Simulation summary

hexagonal Ga6Ir4La [P-6m2] was studied in r²SCAN (remark: metallic, and in good metals electrons carry most of the heat), where its bulk over shear modulus equals 3.48, its longitudinal sound speed equals 4.34 km/s, its transverse sound speed equals 1.98 km/s, its mean sound speed equals 2.23 km/s, its Debye temperature equals 259 K and its minimum lattice thermal conductivity equals 0.70 W/(m K).
Na2LiGaBr4 [Imma] was studied in r²SCAN+rVV10, where its mean Bader charge (Na) equals 0.87 e, its mean Bader charge (Li) equals 0.93 e, its mean Bader charge (Ga) equals 0.65 e and its mean Bader charge (Br) equals -0.83 e.